Relaxed structures from a DFT study of a P vacancy near the interface of pseudomorphic In0.5Ga0.5As on InP(001)

They can include metastable forms and reference structures, such as a clean host or a free molecule. Learned potentials proposed many of the starting structures, and made any amorphous part.

A periodic cell (As56Ga24In72P39, charge +3), relaxed in r2SCAN:
191
Lattice="11.8138 0 0 0 11.8138 0 0 0 35.5036" pbc="T T T"
As 10.259 1.571 0.75
As 7.421 4.334 0.748
As 1.509 10.24 0.746
As 4.354 1.575 0.751
As 1.517 4.335 0.755
As 4.353 7.478 0.751
As 10.259 7.48 0.752
As 7.423 10.241 0.755
In 5.891 0.005 2.187
In 11.798 0.003 2.187
Ga 2.939 2.956 2.235
Ga 8.844 2.956 2.231
In 5.892 5.91 2.187
In 11.799 5.912 2.188
Ga 2.934 8.862 2.229
Ga 8.845 8.863 2.236
As 1.591 1.454 3.675
As 7.498 1.455 3.675
As 4.295 4.454 3.675
As 10.2 4.454 3.673
As 1.591 7.362 3.675
As 7.498 7.361 3.676
As 4.292 10.36 3.671
As 10.201 10.361 3.675
In 5.899 2.958 5.128
In 11.806 2.958 5.128
In 5.898 8.866 5.127
In 11.806 8.865 5.128
Ga 2.946 0.003 5.167
Ga 8.853 0.004 5.169
Ga 2.946 5.91 5.169
Ga 8.853 5.909 5.168
As 4.316 1.484 6.609
As 10.224 1.484 6.611
As 1.585 4.424 6.612
As 7.493 4.424 6.611
As 4.317 7.391 6.611
As 10.224 7.391 6.61
As 1.586 10.331 6.611
As 7.492 10.331 6.612
In 0.001 0.004 8.092
In 5.908 0.005 8.092
Ga 2.955 2.956 8.089
Ga 8.861 2.956 8.089
In 0.001 5.912 8.093
In 5.908 5.912 8.092
Ga 2.954 8.864 8.089
Ga 8.863 8.863 8.09
As 4.319 4.428 9.55
As 10.224 4.429 9.549
As 4.317 10.337 9.549
As 1.602 1.478 9.55
As 7.508 1.479 9.551
As 1.602 7.387 9.551
As 7.509 7.385 9.55
As 10.227 10.335 9.552
Ga 2.964 0.003 11.029
Ga 8.87 0.004 11.027
In 0.009 2.958 11.031
In 5.917 2.959 11.036
Ga 2.963 5.91 11.027
Ga 8.87 5.909 11.029
In 0.013 8.866 11.039
In 5.916 8.865 11.031
As 4.334 1.466 12.49
As 10.24 1.468 12.489
As 1.601 4.442 12.486
As 7.51 4.442 12.494
As 4.336 7.373 12.487
As 10.241 7.373 12.49
As 7.508 10.348 12.486
As 1.608 10.35 12.497
Ga 2.969 2.958 13.94
Ga 8.881 2.957 13.949
Ga 2.981 8.862 13.948
Ga 8.876 8.864 13.94
In 0.018 0.008 13.997
In 5.926 0.003 13.995
In 0.017 5.908 13.996
In 5.926 5.915 13.998
As 1.62 1.515 15.428
As 7.531 1.502 15.428
As 4.324 4.404 15.422
As 10.237 4.403 15.435
As 1.623 7.413 15.422
As 7.532 7.417 15.429
As 4.344 10.304 15.435
As 10.232 10.312 15.421
Ga 2.977 0 16.855
Ga 8.889 0.002 16.874
In 5.932 2.962 16.926
Ga 2.979 5.915 16.866
Ga 8.887 5.917 16.876
In 0.019 8.862 16.927
In 0.026 2.961 16.951
In 5.956 8.869 16.96
As 4.394 1.374 18.334
As 7.473 4.533 18.343
As 4.394 7.291 18.347
As 1.558 10.443 18.334
As 10.303 1.372 18.36
As 1.549 4.566 18.362
As 10.302 7.298 18.361
As 7.536 10.412 18.389
In 5.964 0.008 19.928
In 2.988 2.978 19.873
In 8.886 2.959 19.91
In 2.936 8.841 19.894
In 5.945 5.92 19.959
In 0.021 5.953 20.008
In 8.98 8.872 20.014
In -0.001 11.77 19.972
P 1.453 1.528 21.377
P 7.415 1.489 21.405
P 4.473 4.399 21.386
P 10.362 4.416 21.409
P 7.404 7.423 21.414
P 4.478 10.281 21.365
P 1.484 7.46 21.465
P 10.519 10.269 21.566
In 3.205 0.228 22.612
In 2.989 5.906 22.828
In 8.888 11.772 22.849
In 0.026 2.996 22.926
In 5.963 2.978 22.893
In 8.912 5.949 22.87
In 5.923 8.844 22.931
In 0.338 8.988 23.246
P 10.319 1.488 24.323
P 1.482 4.489 24.35
P 7.395 4.489 24.349
P 4.371 7.413 24.343
P 10.39 7.428 24.348
P 4.447 1.502 24.371
P 7.389 10.354 24.352
In 2.639 8.939 25.542
In 2.924 2.994 25.808
In 8.812 2.965 25.837
In 5.861 5.936 25.826
In 8.842 8.832 25.803
In 5.873 11.769 25.845
In 11.767 5.91 25.857
In 11.601 0.155 26.021
P 4.258 10.284 27.142
P 1.485 1.485 27.294
P 7.342 1.464 27.287
P 4.413 4.433 27.289
P 10.301 4.418 27.304
P 1.451 7.414 27.257
P 7.352 7.39 27.286
P 10.289 10.295 27.329
In 2.932 5.933 28.743
In 5.795 8.863 28.684
In 8.801 0.004 28.799
In 5.88 2.951 28.775
In 11.779 2.962 28.791
In 8.822 5.909 28.777
In 0 8.838 28.794
In 2.946 11.772 28.759
P 4.391 1.472 30.225
P 10.302 1.478 30.245
P 1.465 4.438 30.224
P 7.359 4.42 30.244
P 4.39 7.4 30.231
P 10.298 7.389 30.241
P 1.459 10.332 30.25
P 7.302 10.307 30.198
In 2.925 2.952 31.726
In 8.833 2.956 31.745
In 5.876 5.913 31.691
In 11.786 5.906 31.698
In 2.928 8.861 31.746
In 8.805 8.862 31.715
In 5.874 11.811 31.693
In 11.787 11.812 31.707
P 7.349 1.448 33.189
P 1.446 1.457 33.192
P 4.408 4.453 33.183
P 10.321 4.454 33.196
P 1.444 7.357 33.194
P 7.347 7.361 33.191
P 4.412 10.361 33.199
P 10.299 10.355 33.179
In 5.883 2.956 34.639
In 11.793 2.956 34.649
In 5.885 8.863 34.649
In 11.78 8.862 34.636
In 2.93 0.004 34.7
In 8.835 0 34.698
In 2.931 5.905 34.697
In 8.837 5.912 34.697

A periodic cell (As56Ga24In72P39, charge +2, net moment 1 μB), relaxed in r2SCAN:
191
Lattice="11.8138 0 0 0 11.8138 0 0 0 35.5036" pbc="T T T"
As 4.372 1.569 0.756
As 10.278 1.569 0.758
As 1.532 4.334 0.76
As 7.439 4.334 0.755
As 4.373 7.475 0.758
As 10.279 7.476 0.756
As 1.531 10.24 0.754
As 7.439 10.241 0.76
In 5.904 -0.001 2.197
Ga 2.953 2.951 2.236
Ga 8.858 2.953 2.235
In 5.906 5.904 2.197
In 11.812 5.907 2.197
Ga 2.952 8.858 2.235
Ga 8.86 8.859 2.236
In -0.001 11.812 2.196
As 1.601 1.455 3.68
As 7.507 1.456 3.68
As 4.303 4.448 3.68
As 10.21 4.449 3.68
As 1.601 7.363 3.68
As 7.508 7.363 3.68
As 4.303 10.355 3.68
As 10.21 10.355 3.68
In -0.001 2.953 5.133
In 5.905 2.952 5.133
In -0.001 8.86 5.133
In 5.906 8.86 5.133
Ga 8.859 -0.001 5.166
Ga 2.952 5.905 5.166
Ga 8.859 5.906 5.166
Ga 2.952 11.812 5.166
As 4.317 1.479 6.614
As 10.224 1.481 6.614
As 1.587 4.426 6.616
As 7.494 4.426 6.614
As 4.317 7.387 6.614
As 10.224 7.387 6.614
As 1.587 10.333 6.614
As 7.493 10.333 6.616
In 5.904 0 8.095
In 11.812 0 8.092
Ga 2.952 2.952 8.084
Ga 8.858 2.954 8.083
In 5.906 5.907 8.093
In 11.812 5.908 8.095
Ga 2.952 8.86 8.083
Ga 8.86 8.86 8.084
As 1.593 1.48 9.552
As 7.5 1.482 9.551
As 4.31 4.426 9.551
As 10.215 4.427 9.551
As 1.595 7.39 9.552
As 7.502 7.387 9.551
As 4.307 10.333 9.553
As 10.218 10.334 9.552
Ga 8.858 0.001 11.019
In 5.906 2.955 11.033
In 11.812 2.954 11.03
Ga 2.953 5.907 11.019
Ga 8.858 5.908 11.022
In 0.002 8.865 11.034
In 5.906 8.86 11.03
Ga 2.949 11.812 11.024
As 4.315 1.465 12.487
As 10.222 1.467 12.488
As 1.586 4.444 12.486
As 7.493 4.445 12.493
As 4.319 7.37 12.488
As 10.225 7.375 12.486
As 1.587 10.351 12.501
As 7.493 10.351 12.485
Ga 2.949 2.954 13.932
Ga 8.86 2.954 13.938
Ga 2.958 8.855 13.941
Ga 8.86 8.864 13.932
In 5.903 0 13.987
In 11.806 0.007 13.998
In 0 5.911 13.987
In 5.904 5.91 13.996
As 1.596 1.518 15.428
As 7.501 1.506 15.422
As 4.3 4.397 15.424
As 10.214 4.407 15.422
As 1.604 7.407 15.428
As 7.511 7.419 15.423
As 4.312 10.305 15.428
As 10.201 10.313 15.428
Ga 8.844 0.003 16.87
In 0.004 2.977 16.939
In 5.903 2.953 16.928
Ga 2.952 5.896 16.87
Ga 8.863 5.913 16.859
In 0.005 8.87 16.919
In 5.925 8.869 16.939
Ga 2.945 11.809 16.852
As 4.357 1.371 18.337
As 10.261 1.396 18.333
As 7.447 4.533 18.337
As 4.38 7.277 18.334
As 10.281 7.295 18.34
As 1.54 10.439 18.343
As 1.542 4.538 18.388
As 7.452 10.44 18.388
In 11.792 0.015 19.93
In 2.952 2.918 19.926
In 8.854 2.965 19.904
In 2.963 8.844 19.883
In 8.904 8.864 19.933
In 5.866 0.001 19.977
In 5.915 5.904 19.954
In 0.001 5.957 19.985
P 1.458 1.45 21.426
P 7.366 1.498 21.395
P 4.432 4.401 21.395
P 10.348 4.422 21.397
P 7.387 7.414 21.398
P 1.473 7.475 21.442
P 4.382 10.304 21.429
P 10.406 10.319 21.439
In 2.93 5.899 22.825
In 8.85 11.794 22.822
In 5.859 2.908 22.893
In 0.017 2.968 22.871
In 8.917 5.967 22.857
In 5.919 8.882 22.874
In 2.713 11.582 22.945
In 0.28 9.149 23.027
P 4.319 1.364 24.295
P 10.31 1.488 24.3
P 1.484 4.44 24.342
P 7.393 4.44 24.302
P 4.444 7.354 24.302
P 10.453 7.497 24.289
P 7.393 10.346 24.342
In 5.894 0.015 25.78
In 2.969 2.939 25.782
In 8.837 2.974 25.817
In 5.93 5.881 25.818
In 11.792 5.921 25.778
In 8.876 8.838 25.779
In 11.676 0.121 25.905
In 3.095 8.703 25.933
P 1.498 1.464 27.274
P 7.369 1.475 27.271
P 4.431 4.415 27.271
P 10.338 4.441 27.269
P 1.446 7.377 27.29
P 7.394 7.381 27.27
P 10.34 10.308 27.284
P 4.427 10.36 27.281
In 8.849 0.011 28.762
In 5.907 2.951 28.768
In 11.8 2.957 28.756
In 2.966 5.889 28.768
In 8.859 5.904 28.768
In 5.918 8.845 28.762
In 0.008 8.868 28.8
In 2.942 11.802 28.797
P 4.423 1.482 30.237
P 10.329 1.484 30.23
P 1.48 4.414 30.227
P 7.388 4.42 30.236
P 4.425 7.388 30.231
P 10.329 7.388 30.239
P 7.389 10.327 30.227
P 1.482 10.327 30.265
In 11.804 0.006 31.712
In 2.953 2.95 31.744
In 8.858 2.953 31.742
In -0.001 5.901 31.701
In 5.908 5.903 31.701
In 8.858 8.857 31.744
In 5.907 11.811 31.701
In 2.961 8.85 31.754
P 7.377 1.45 33.193
P 1.468 1.455 33.198
P 4.434 4.452 33.194
P 10.343 4.45 33.194
P 1.471 7.351 33.196
P 7.375 7.358 33.194
P 4.44 10.357 33.198
P 10.337 10.36 33.197
In 5.905 2.951 34.651
In 11.812 2.954 34.657
In 2.953 5.902 34.71
In 8.86 5.905 34.706
In 5.909 8.857 34.657
In 11.812 8.857 34.65
In 2.953 11.811 34.706
In 8.856 11.812 34.71

A periodic cell (As56Ga24In72P39, charge +2, net moment 1 μB), relaxed in r2SCAN:
191
Lattice="11.8138 0 0 0 11.8138 0 0 0 35.5036" pbc="T T T"
As 7.459 4.337 0.749
As 1.557 10.243 0.746
As 4.393 1.572 0.754
As 10.299 1.574 0.754
As 1.55 4.336 0.756
As 4.392 7.48 0.752
As 10.297 7.477 0.754
As 7.457 10.243 0.756
Ga 2.967 2.951 2.232
Ga 8.873 2.953 2.231
In 0.012 5.904 2.194
In 5.921 5.903 2.189
Ga 2.968 8.86 2.231
Ga 8.874 8.858 2.233
In 0.017 11.81 2.187
In 5.92 11.811 2.194
As 1.611 1.456 3.675
As 7.518 1.458 3.676
As 4.314 4.451 3.677
As 10.219 4.451 3.679
As 1.611 7.365 3.676
As 7.517 7.363 3.676
As 4.313 10.358 3.678
As 10.222 10.359 3.675
In 0.004 2.949 5.129
In 5.911 2.95 5.13
In 0.005 8.857 5.129
In 5.911 8.856 5.13
Ga 8.866 -0.001 5.163
Ga 2.958 5.906 5.164
Ga 8.864 5.906 5.164
Ga 2.958 11.812 5.164
As 4.317 1.482 6.613
As 10.225 1.482 6.613
As 1.587 4.427 6.612
As 7.494 4.428 6.612
As 4.317 7.389 6.614
As 10.225 7.389 6.613
As 1.587 10.334 6.612
As 7.494 10.335 6.611
Ga 2.948 2.952 8.083
Ga 8.855 2.953 8.082
In 5.902 5.904 8.092
In 11.808 5.904 8.092
Ga 2.948 8.861 8.083
Ga 8.855 8.86 8.082
In 5.901 11.81 8.093
In 11.809 11.811 8.091
As 7.491 1.483 9.549
As 1.585 7.39 9.549
As 7.492 7.389 9.55
As 10.208 10.335 9.55
As 1.585 1.482 9.551
As 4.301 4.428 9.55
As 10.206 4.428 9.552
As 4.298 10.335 9.554
Ga 2.936 0 11.024
Ga 8.846 0 11.017
In 5.893 2.952 11.031
In 11.799 2.951 11.031
Ga 2.939 5.907 11.017
Ga 8.845 5.907 11.021
In 5.892 8.857 11.03
In 11.799 8.858 11.031
As 4.299 1.468 12.49
As 10.204 1.466 12.488
As 1.569 4.446 12.485
As 7.475 4.445 12.492
As 4.3 7.37 12.488
As 10.206 7.375 12.49
As 1.563 10.352 12.495
As 7.476 10.352 12.485
Ga 2.929 2.958 13.934
Ga 8.836 2.951 13.936
Ga 2.932 8.858 13.933
Ga 8.835 8.863 13.934
In 5.886 -0.001 13.987
In 5.881 5.903 13.995
In 11.792 5.905 13.987
In 11.781 11.812 13.998
As 1.574 1.511 15.42
As 7.478 1.508 15.428
As 4.276 4.401 15.434
As 10.188 4.401 15.421
As 1.577 7.411 15.425
As 7.481 7.419 15.424
As 4.282 10.307 15.418
As 10.167 10.313 15.437
Ga 2.929 0.003 16.849
Ga 8.807 0 16.882
In 5.873 2.947 16.936
In 11.783 2.952 16.926
Ga 2.922 5.908 16.872
Ga 8.83 5.905 16.851
In 5.877 8.862 16.929
In 11.786 8.864 16.915
As 10.24 1.378 18.348
As 7.416 4.533 18.34
As 10.243 7.292 18.333
As 1.518 10.437 18.33
As 4.331 1.367 18.354
As 1.527 4.505 18.361
As 4.332 7.296 18.358
As 7.359 10.462 18.386
In 0.01 0.028 19.934
In 2.928 2.915 19.944
In 8.816 2.949 19.899
In 5.877 5.907 19.949
In 11.778 5.893 19.924
In 2.952 8.909 19.912
In 8.8 8.857 19.87
In 5.784 11.804 20.046
P 7.342 1.489 21.405
P 4.416 4.403 21.405
P 10.301 4.421 21.386
P 1.487 7.391 21.384
P 7.334 7.423 21.401
P 10.299 10.355 21.36
P 1.45 1.461 21.458
P 4.261 10.363 21.559
In 11.572 8.656 22.671
In 8.797 5.888 22.846
In 8.838 0.026 22.879
In 5.853 2.917 22.902
In 11.77 2.962 22.866
In 2.926 5.866 22.879
In 5.878 8.906 22.886
In 2.628 11.708 23.184
P 10.382 1.43 24.341
P 1.482 4.39 24.349
P 7.383 4.388 24.346
P 4.439 7.356 24.323
P 7.392 10.339 24.348
P 4.371 1.425 24.355
P 10.303 7.341 24.375
In 0.318 11.719 25.516
In 5.926 0.024 25.803
In 8.905 2.922 25.82
In 0.026 5.867 25.808
In 5.957 5.894 25.835
In 8.893 8.907 25.844
In 2.995 2.952 25.858
In 3.165 8.689 26.026
P 10.514 10.391 27.139
P 1.495 1.435 27.245
P 7.412 1.468 27.285
P 4.47 4.442 27.305
P 10.356 4.424 27.288
P 1.464 7.366 27.302
P 7.423 7.395 27.286
P 4.479 10.373 27.326
In 0.023 2.92 28.736
In 8.973 11.809 28.683
In 2.952 0.021 28.791
In 5.946 2.949 28.777
In 2.99 5.892 28.799
In 8.889 5.908 28.776
In 0.007 8.902 28.756
In 5.966 8.854 28.8
P 4.457 1.484 30.24
P 10.366 1.474 30.229
P 1.499 4.398 30.223
P 7.421 4.423 30.243
P 4.454 7.397 30.247
P 10.366 7.403 30.224
P 1.508 10.325 30.248
P 7.478 10.35 30.197
In 8.893 2.946 31.734
In 2.982 2.951 31.743
In 0.029 5.905 31.684
In 5.936 5.903 31.706
In 8.894 8.862 31.736
In 0.026 11.811 31.706
In 5.963 11.81 31.674
In 2.981 8.863 31.752
P 1.496 1.453 33.195
P 7.408 1.451 33.19
P 4.459 4.454 33.196
P 10.371 4.455 33.184
P 1.494 7.354 33.19
P 7.406 7.365 33.189
P 4.481 10.366 33.18
P 10.368 10.36 33.199
In 5.93 2.947 34.646
In 0.022 2.954 34.648
In 0.022 8.853 34.649
In 5.932 8.859 34.648
In 2.974 5.904 34.706
In 8.885 5.904 34.697
In 2.986 11.812 34.694
In 8.882 11.811 34.706

A periodic cell (As56Ga24In72P39, charge +3), relaxed in HSE06:
191
Lattice="11.8138 0 0 0 11.8138 0 0 0 35.5036" pbc="T T T"
As 4.375 1.567 0.769
As 10.281 1.566 0.771
As 1.528 4.343 0.772
As 7.435 4.343 0.772
As 4.375 7.472 0.771
As 10.28 7.471 0.769
As 1.528 10.249 0.775
As 7.435 10.25 0.772
In 5.904 0.002 2.219
In 11.811 0.003 2.221
Ga 2.952 2.954 2.249
In 5.905 5.908 2.22
In 11.812 5.909 2.219
Ga 8.859 8.861 2.249
Ga 8.859 2.955 2.25
Ga 2.953 8.86 2.251
As 1.597 1.463 3.688
As 7.503 1.462 3.688
As 4.307 4.447 3.687
As 10.214 4.448 3.688
As 1.596 7.369 3.688
As 7.504 7.37 3.688
As 4.307 10.354 3.688
As 10.214 10.354 3.688
In 5.905 2.955 5.139
In 11.813 2.956 5.139
In 5.906 8.862 5.139
In 11.812 8.862 5.139
Ga 2.952 0.002 5.165
Ga 8.859 0.002 5.165
Ga 2.952 5.908 5.165
Ga 8.859 5.909 5.165
As 4.321 1.48 6.613
As 10.228 1.48 6.613
As 1.583 4.431 6.613
As 7.49 4.431 6.613
As 4.321 7.387 6.613
As 10.228 7.387 6.613
As 1.583 10.338 6.613
As 7.49 10.338 6.613
In -0.001 0.003 8.08
In 5.906 0.003 8.08
Ga 2.953 2.956 8.065
Ga 8.859 2.956 8.065
In -0.001 5.909 8.08
In 5.906 5.91 8.08
Ga 2.952 8.863 8.065
Ga 8.859 8.863 8.065
As 1.591 1.486 9.539
As 7.498 1.485 9.54
As 4.313 4.427 9.539
As 10.22 4.427 9.539
As 1.591 7.393 9.539
As 7.498 7.392 9.539
As 4.314 10.334 9.539
As 10.22 10.334 9.539
Ga 2.954 0.005 10.984
Ga 8.861 0.003 10.985
In 5.906 2.957 10.999
In 11.813 2.956 10.999
Ga 2.953 5.911 10.985
Ga 8.859 5.91 10.985
In 5.905 8.863 10.999
In 11.811 8.862 10.998
As 4.322 1.468 12.468
As 10.227 1.468 12.468
As 1.584 4.447 12.465
As 7.491 4.446 12.466
As 4.322 7.373 12.468
As 10.227 7.373 12.468
As 1.584 10.354 12.462
As 7.491 10.352 12.465
In 0.002 0.003 13.938
In 5.911 0.006 13.94
Ga 2.955 2.962 13.886
Ga 8.859 2.959 13.888
In 5.908 5.909 13.943
In 11.811 5.906 13.941
Ga 2.952 8.866 13.882
Ga 8.856 8.862 13.886
As 1.598 1.512 15.389
As 7.504 1.512 15.397
As 4.312 4.405 15.397
As 10.211 4.407 15.398
As 1.598 7.416 15.388
As 7.506 7.412 15.398
As 4.31 10.314 15.388
As 10.214 10.313 15.389
Ga 2.966 0.017 16.792
Ga 8.869 0.01 16.799
Ga 2.96 5.921 16.797
Ga 8.855 5.906 16.817
In 11.804 2.947 16.863
In 5.912 2.963 16.878
In 5.896 8.854 16.861
In 11.801 8.851 16.857
As 4.369 1.388 18.323
As 10.266 1.391 18.325
As 1.534 4.532 18.292
As 7.445 4.528 18.332
As 4.372 7.285 18.324
As 10.273 7.292 18.326
As 1.538 10.436 18.278
As 7.445 10.431 18.292
In 2.966 2.998 19.823
In 2.941 8.881 19.802
In 8.822 8.852 19.832
In 5.944 0.015 19.874
In 8.858 2.959 19.868
In 5.908 5.909 19.915
In 11.803 5.876 19.883
In 0.016 11.805 19.854
P 1.433 1.533 21.349
P 7.378 1.501 21.391
P 4.435 4.413 21.39
P 10.342 4.41 21.393
P 1.513 7.389 21.359
P 7.375 7.409 21.392
P 4.461 10.282 21.353
P 10.317 10.361 21.354
In 3.278 0.329 22.502
In 11.485 8.536 22.558
In 8.829 5.88 22.832
In 0.006 2.989 22.89
In 5.926 2.977 22.871
In 2.946 5.874 22.852
In 5.938 8.871 22.89
In 8.823 11.81 22.851
P 10.308 1.494 24.321
P 4.447 7.355 24.322
P 4.441 1.49 24.383
P 1.481 4.44 24.354
P 7.384 4.436 24.354
P 10.298 7.347 24.392
P 7.388 10.346 24.354
In 2.947 2.989 25.837
In 0.001 5.869 25.841
In 8.819 8.864 25.84
In 5.939 11.811 25.837
In 8.832 2.979 25.857
In 5.929 5.881 25.858
In 11.484 0.322 26.18
In 3.273 8.532 26.181
P 1.515 1.501 27.346
P 7.379 1.477 27.316
P 4.429 4.429 27.316
P 10.334 4.429 27.318
P 7.378 7.382 27.319
P 4.454 10.379 27.347
P 1.429 7.354 27.351
P 10.307 10.293 27.35
In 5.905 2.954 28.817
In 8.857 5.905 28.82
In 8.821 0.009 28.854
In 11.802 2.986 28.852
In 2.96 5.87 28.855
In 0.009 8.871 28.878
In 5.937 8.851 28.853
In 2.939 11.802 28.877
P 4.427 1.489 30.273
P 10.329 1.483 30.269
P 1.479 4.421 30.3
P 7.386 4.422 30.264
P 4.421 7.39 30.27
P 10.324 7.386 30.275
P 1.48 10.329 30.309
P 7.385 10.329 30.3
In 5.909 5.902 31.749
In 5.896 0.007 31.767
In 11.8 0.011 31.77
In 2.958 2.945 31.806
In 8.853 2.958 31.787
In 11.804 5.914 31.767
In 2.962 8.849 31.809
In 8.865 8.853 31.806
P 1.468 1.456 33.229
P 7.378 1.459 33.221
P 10.336 4.449 33.221
P 4.437 4.454 33.221
P 1.47 7.361 33.228
P 7.373 7.358 33.221
P 4.434 10.358 33.229
P 10.338 10.359 33.228
In 8.855 0.003 34.742
In 5.907 2.956 34.69
In 11.81 2.957 34.692
In 2.953 5.904 34.743
In 8.856 5.905 34.74
In 0 8.862 34.694
In 5.908 8.859 34.692
In 2.95 11.812 34.745

A periodic cell (As56Ga24In72P39, charge +2, net moment 1 μB), relaxed in HSE06:
191
Lattice="11.8138 0 0 0 11.8138 0 0 0 35.5036" pbc="T T T"
As 4.376 1.564 0.755
As 10.282 1.563 0.757
As 1.529 4.34 0.757
As 7.436 4.34 0.756
As 4.375 7.47 0.757
As 10.281 7.469 0.756
As 1.528 10.247 0.756
As 7.436 10.248 0.757
In 5.906 0 2.204
Ga 2.953 2.952 2.235
Ga 8.859 2.953 2.235
In 5.906 5.906 2.204
In 11.813 5.906 2.204
Ga 2.952 8.859 2.235
Ga 8.86 8.859 2.235
In -0.001 11.812 2.204
As 1.597 1.46 3.679
As 7.504 1.46 3.679
As 4.308 4.445 3.679
As 10.215 4.445 3.679
As 1.597 7.367 3.679
As 7.504 7.367 3.679
As 4.308 10.352 3.679
As 10.215 10.352 3.679
In 0 2.953 5.133
In 5.906 2.953 5.133
In 0 8.86 5.133
In 5.906 8.861 5.132
Ga 2.953 0 5.158
Ga 8.86 0 5.158
Ga 2.953 5.907 5.158
Ga 8.86 5.907 5.158
As 4.322 1.478 6.611
As 10.229 1.478 6.611
As 1.584 4.43 6.611
As 7.491 4.429 6.611
As 4.322 7.385 6.611
As 10.229 7.385 6.611
As 1.584 10.336 6.611
As 7.491 10.336 6.611
In 0 0.001 8.082
In 5.907 0.001 8.083
Ga 2.954 2.955 8.067
Ga 8.86 2.954 8.067
In 0 5.908 8.083
In 5.907 5.908 8.082
Ga 2.953 8.862 8.067
Ga 8.86 8.861 8.067
As 1.592 1.484 9.544
As 7.499 1.484 9.544
As 4.315 4.426 9.544
As 10.222 4.425 9.544
As 1.592 7.392 9.544
As 7.499 7.391 9.544
As 4.314 10.332 9.544
As 10.222 10.332 9.544
Ga 2.955 0.003 10.996
Ga 8.861 0.002 10.995
In 0 2.955 11.01
In 5.908 2.956 11.011
Ga 2.954 5.91 10.995
Ga 8.861 5.909 10.996
In 0 8.862 11.011
In 5.907 8.862 11.01
As 4.323 1.467 12.478
As 10.229 1.467 12.478
As 1.585 4.446 12.475
As 7.492 4.446 12.478
As 4.324 7.372 12.478
As 10.229 7.373 12.478
As 1.585 10.353 12.478
As 7.492 10.352 12.475
Ga 2.955 2.96 13.904
Ga 8.861 2.957 13.907
Ga 2.955 8.863 13.904
Ga 8.859 8.863 13.905
In 0.001 0.004 13.961
In 5.912 0.004 13.959
In 0 5.907 13.96
In 5.909 5.91 13.963
As 1.598 1.514 15.408
As 7.505 1.51 15.412
As 4.311 4.404 15.413
As 10.215 4.406 15.413
As 1.599 7.413 15.407
As 7.507 7.414 15.414
As 4.314 10.312 15.407
As 10.214 10.313 15.408
Ga 2.963 0.012 16.817
Ga 8.865 0.008 16.829
Ga 2.958 5.915 16.828
Ga 8.858 5.907 16.838
In 5.912 2.961 16.899
In 11.811 2.956 16.895
In 5.905 8.86 16.893
In 11.806 8.855 16.884
As 4.369 1.386 18.337
As 10.271 1.39 18.34
As 1.537 4.536 18.332
As 7.447 4.528 18.344
As 4.373 7.289 18.34
As 10.276 7.293 18.342
As 1.54 10.436 18.306
As 7.45 10.432 18.331
In 2.943 8.874 19.843
In 5.928 0.015 19.912
In 2.968 2.98 19.862
In 8.86 2.959 19.888
In 5.909 5.91 19.934
In 11.805 5.899 19.926
In 8.846 8.852 19.876
In 0.011 11.806 19.891
P 1.44 1.518 21.376
P 7.378 1.502 21.401
P 4.437 4.413 21.401
P 10.344 4.411 21.404
P 1.504 7.408 21.392
P 7.376 7.408 21.404
P 4.448 10.288 21.381
P 10.337 10.352 21.386
In 3.171 0.224 22.634
In 11.628 8.681 22.729
In 8.841 5.891 22.846
In 8.841 0.005 22.861
In 5.925 2.974 22.884
In 11.812 2.975 22.904
In 2.953 5.888 22.862
In 5.928 8.865 22.904
P 10.339 1.462 24.336
P 4.42 7.381 24.335
P 4.442 1.487 24.384
P 1.483 4.438 24.355
P 7.39 4.437 24.364
P 10.31 7.355 24.391
P 7.394 10.345 24.355
In 2.944 2.973 25.842
In 8.859 2.95 25.846
In 0.001 5.878 25.842
In 5.908 5.901 25.847
In 8.835 8.862 25.846
In 5.93 11.805 25.838
In 11.714 0.078 25.944
In 3.069 8.726 25.987
P 1.498 1.469 27.307
P 7.382 1.474 27.305
P 4.429 4.429 27.306
P 10.335 4.423 27.308
P 1.44 7.369 27.326
P 7.376 7.379 27.308
P 10.331 10.305 27.319
P 4.432 10.364 27.315
In 8.849 0.006 28.808
In 5.907 2.952 28.798
In 11.803 2.952 28.802
In 2.96 5.889 28.814
In 8.856 5.902 28.8
In 5.913 8.849 28.809
In 11.811 8.861 28.835
In 2.946 11.81 28.831
P 4.427 1.485 30.258
P 10.332 1.478 30.256
P 1.477 4.413 30.257
P 7.386 4.42 30.253
P 4.42 7.39 30.256
P 10.324 7.382 30.261
P 1.48 10.327 30.274
P 7.386 10.327 30.258
In 5.905 0 31.732
In 11.808 0 31.739
In 5.907 5.902 31.726
In 11.809 5.902 31.731
In 2.954 2.949 31.77
In 8.857 2.952 31.763
In 2.955 8.854 31.777
In 8.857 8.855 31.77
P 1.47 1.455 33.208
P 7.378 1.454 33.203
P 10.339 4.446 33.205
P 4.434 4.451 33.204
P 1.468 7.356 33.206
P 7.374 7.359 33.205
P 4.436 10.356 33.207
P 10.338 10.355 33.207
In 8.857 -0.001 34.719
In 5.906 2.952 34.666
In 11.811 2.953 34.67
In 2.953 5.903 34.719
In 8.858 5.904 34.716
In 5.907 8.858 34.67
In 11.811 8.857 34.668
In 2.953 11.812 34.718
